Simulation summary

Compound & Symmetry & System & Method & Near-Fermi-level density of states (DOS, window half-width ≈ 0.4 eV) [states/eV per atom] \\
\hline
InBi & P4/nmm & Li replacing In, 1 in 16 & BEEF-vdW & 0.389 \\